CAN-type SiO2 at 346 K and 8 bar
functional: PBE-D3(BJ)
energy above the quartz form: 10.4 kJ/mol per T